{"compound": "Na3Ni2FeO6", "space_group": "C2/m", "method": "r2SCAN+U", "mh* along b [m_e]": 3.7, "hole effective mass at 10° from the a axis [m_e]": 10, "m* of holes at 10° from the normal to (001) [m_e]": 39}
{"compound": "Ba₂GaGeP", "space_group": "P2₁/m, no. 11", "method": "r2SCAN+rVV10", "elastic tensor component C44 [GPa]": 23.0, "elastic tensor component C55 [GPa]": 12.8, "elastic tensor component C66 [GPa]": 14.5, "elastic tensor component C15 [GPa]": -3.8, "elastic tensor component C25 [GPa]": -2.1, "elastic tensor component C35 [GPa]": 5.6}